| Crystal | Space group | Case | Method | Remark | Result |
|---|---|---|---|---|---|
| Sb2Se2S | R-3m | holes | HSE06 with spin–orbit coupling | - | Seebeck coefficient at 600 K (doping 1e+21 per cm³) 83 μV/K |
| ZnS | P63mc | electrons | r2SCAN with spin–orbit coupling | - | Seebeck coefficient at 600 K (doping 1e+19 per cm³) -188 μV/K |
| Bi3ScSe6 | P21/m | electrons | HSE06 with spin–orbit coupling | - | Seebeck coefficient at 600 K (doping 1e+21 per cm³) -12 μV/K |
| monoclinic La₃Si₃Cl₂ | C2/m, monoclinic | electrons | r2SCAN with spin–orbit coupling | The undoped crystal's own electrons and holes change the coefficient by 10 μV/K or more up to 10²¹ per cm³ at 300 K, up to 10²¹ at 600 K and up to 10²¹ at 900 K, and the second set's often at heavier doping and lower temperature too. Those values hang on the overlap, and on giving electrons and holes the same relaxation time. r2SCAN can close a real gap. HSE06 gives these bands no gap | Seebeck coefficient at 600 K (doping 1e+18 per cm³) -15 μV/K; Seebeck coefficient at 600 K (doping 1e+19 per cm³) -15 μV/K; Seebeck coefficient at 600 K (doping 1e+20 per cm³) -14 μV/K |
| tetragonal La₄YN₅ | I4, tetragonal | holes | HSE06 with spin–orbit coupling | - | Seebeck coefficient at 600 K (doping 1e+18 per cm³) 666 μV/K; Seebeck coefficient at 600 K (doping 1e+19 per cm³) 469 μV/K; Seebeck coefficient at 600 K (doping 1e+20 per cm³) 280 μV/K; Seebeck coefficient at 600 K (doping 1e+21 per cm³) 119 μV/K |
| TaPtTe5 | Cmcm | holes | r2SCAN with spin–orbit coupling | The undoped crystal's own electrons and holes change the coefficient by 10 μV/K or more up to 10²¹ per cm³ at 300 K, up to 10²¹ at 600 K and up to 10²¹ at 900 K, and the second set's often at heavier doping and lower temperature too. Those values hang on the overlap, and on giving electrons and holes the same relaxation time. r2SCAN can close a real gap | Seebeck coefficient at 600 K (doping 1e+18 per cm³) 6 μV/K; Seebeck coefficient at 600 K (doping 1e+19 per cm³) 5 μV/K; Seebeck coefficient at 600 K (doping 1e+20 per cm³) 5 μV/K; Seebeck coefficient at 600 K (doping 1e+21 per cm³) 1 μV/K |
| tetragonal SrLa₄ON₄ | I4/m, tetragonal | holes | HSE06 with spin–orbit coupling | - | Seebeck coefficient at 600 K (doping 1e+18 per cm³) 717 μV/K; Seebeck coefficient at 600 K (doping 1e+19 per cm³) 518 μV/K; Seebeck coefficient at 600 K (doping 1e+20 per cm³) 322 μV/K; Seebeck coefficient at 600 K (doping 1e+21 per cm³) 139 μV/K |
| hexagonal Zn₄In₂O₇ | P6₃/mmc, hexagonal | electrons | r2SCAN with spin–orbit coupling | - | Seebeck coefficient at 600 K (doping 1e+20 per cm³) -60 μV/K |